First-principles data

r2SCAN+rVV10 predicts that the reaction O-H* + SiMe2Cl2 → O-SiMe2Cl* + HCl (SiMe2Cl2 = dichlorodimethylsilane) on amorphous SiO2 with 4.1 OH per nm² (1.45 nm² cell) (remark: one patch of a glass that a learned potential made; the reference surface relaxed to a lower form; the slab has a lower form) has a bond distance of the new Si-O bond in the final state of 1.64 Å.